Calculated properties

tetragonal (P42/nmc) HfO₂:Gd with Gd at a cation-site fraction of 6.25% and compensating V_O at an O-site fraction of 1.56%, lattice-matched to the polar phase's (001) plane under -2% biaxial strain, own minimum-energy orientation, cation disorder from a single Hf₃₀Gd₂O₆₃ SQS by r2SCAN+rVV10 => CN_eff(Gd) 7.9